DFT results

r2SCAN+rVV10 run on hexagonal GaAlGeSiAs2 (P6_3mc) finished: lightest principal electron mass = 0.26 m_0, maximum directional electron effective mass = 0.84 m_0, energy of the next band above the CBM at the same k-point, relative to the CBM = 0.29 eV, smallest vertical gap to the next band up among states near the conduction band edge = 0.00 eV, absolute CBM offset between spin channels = 0.00 eV, hole effective mass in the lightest direction = 0.43 m_0
r2SCAN+rVV10 run on orthorhombic HfSn2S4 (Pnma) finished: lightest principal electron mass = 0.24 m_0, maximum directional electron effective mass = 11.3 m_0, energy of the next band above the CBM at the same k-point, relative to the CBM = 0.08 eV, smallest vertical gap to the next band up among states near the conduction band edge = 0.00 eV, absolute CBM offset between spin channels = 0.00 eV, hole effective mass in the lightest direction = 0.53 m_0
r2SCAN+rVV10 run on Mg4Se3S (R3m) finished: lightest principal electron mass = 0.36 m_0, maximum directional electron effective mass = 1.79 m_0, energy of the next band above the CBM at the same k-point, relative to the CBM = 0.73 eV, smallest vertical gap to the next band up among states near the conduction band edge = 0.69 eV, absolute CBM offset between spin channels = 0.00 eV, hole effective mass in the lightest direction = 0.95 m_0
r2SCAN run on hexagonal ZnBe2Te3 (P6_3mc) finished: lightest principal electron mass = 0.37 m_0, maximum directional electron effective mass = 0.93 m_0, electron DOS mass = 2.75 m_0, energy of the next band above the CBM at the same k-point, relative to the CBM = 0.09 eV, smallest vertical gap to the next band up among states near the conduction band edge = 0.00 eV, absolute CBM offset between spin channels = 0.00 eV
r2SCAN+rVV10 run on hexagonal ScIn5Se3S6 (P6_3cm) finished: lightest principal electron mass = 0.35 m_0, maximum directional electron effective mass = 2.34 m_0, energy of the next band above the CBM at the same k-point, relative to the CBM = 0.12 eV, smallest vertical gap to the next band up among states near the conduction band edge = 0.00 eV, absolute CBM offset between spin channels = 0.00 eV, hole effective mass in the lightest direction = 0.35 m_0
r2SCAN run on CaFe2O4-type CaGa2O4 finished: lightest principal electron mass = 0.29 m_0, maximum directional electron effective mass = 0.37 m_0, electron DOS mass = 0.32 m_0, energy of the next band above the CBM at the same k-point, relative to the CBM = 1.39 eV, smallest vertical gap to the next band up among states near the conduction band edge = 1.20 eV, absolute CBM offset between spin channels = 0.00 eV
r2SCAN+rVV10 run on HfSe2S (P21/m) finished: lightest principal electron mass = 0.11 m_0, maximum directional electron effective mass = 5.53 m_0, electron DOS mass = 1.48 m_0, energy of the next band above the CBM at the same k-point, relative to the CBM = 0.27 eV, smallest vertical gap to the next band up among states near the conduction band edge = 0.14 eV, absolute CBM offset between spin channels = 0.00 eV
r2SCAN run on ScSnS3 (R-3) finished: lightest principal electron mass = 0.50 m_0, maximum directional electron effective mass = 16.12 m_0, energy of the next band above the CBM at the same k-point, relative to the CBM = 1.13 eV, smallest vertical gap to the next band up among states near the conduction band edge = 0.94 eV, absolute CBM offset between spin channels = 0.00 eV, hole effective mass in the lightest direction = 0.46 m_0
r2SCAN+rVV10 run on orthorhombic Sr3InAs3 (Pnma) finished: lightest principal electron mass = 0.14 m_0, maximum directional electron effective mass = 2.65 m_0, electron DOS mass = 0.61 m_0, energy of the next band above the CBM at the same k-point, relative to the CBM = 0.03 eV, smallest vertical gap to the next band up among states near the conduction band edge = 0.00 eV, absolute CBM offset between spin channels = 0.00 eV
r2SCAN+rVV10 run on rhombohedral ScRhO3 (R3c) finished: lightest principal electron mass = 2.75 m_0, maximum directional electron effective mass = 2.99 m_0, energy of the next band above the CBM at the same k-point, relative to the CBM = 0.79 eV, smallest vertical gap to the next band up among states near the conduction band edge = 0.16 eV, absolute CBM offset between spin channels = 0.00 eV, hole effective mass in the lightest direction = 4.06 m_0
r2SCAN run on rhombohedral PbZr2SnSe6 (R-3) finished: lightest principal electron mass = 1.24 m_0, maximum directional electron effective mass = 1.63 m_0, energy of the next band above the CBM at the same k-point, relative to the CBM = 0.29 eV, smallest vertical gap to the next band up among states near the conduction band edge = 0.06 eV, absolute CBM offset between spin channels = 0.00 eV, hole effective mass in the lightest direction = 0.84 m_0
r2SCAN+rVV10 run on trigonal CuSi2P3 (P3_1) finished: lightest principal electron mass = 0.26 m_0, maximum directional electron effective mass = 0.51 m_0, energy of the next band above the CBM at the same k-point, relative to the CBM = 0.67 eV, smallest vertical gap to the next band up among states near the conduction band edge = 0.01 eV, absolute CBM offset between spin channels = 0.00 eV, hole effective mass in the lightest direction = 0.18 m_0
r2SCAN+rVV10 run on trigonal Ge3W4S11 (P-3) finished: lightest principal electron mass = 0.33 m_0, maximum directional electron effective mass = 26.99 m_0, energy of the next band above the CBM at the same k-point, relative to the CBM = 0.70 eV, smallest vertical gap to the next band up among states near the conduction band edge = 0.10 eV, absolute CBM offset between spin channels = 0.00 eV, hole effective mass in the lightest direction = 0.49 m_0
r2SCAN+rVV10 run on rhombohedral BiScO3 (R3c) finished: lightest principal electron mass = 0.58 m_0, maximum directional electron effective mass = 0.76 m_0, energy of the next band above the CBM at the same k-point, relative to the CBM = 1.05 eV, smallest vertical gap to the next band up among states near the conduction band edge = 0.83 eV, absolute CBM offset between spin channels = 0.00 eV, hole effective mass in the lightest direction = 2.71 m_0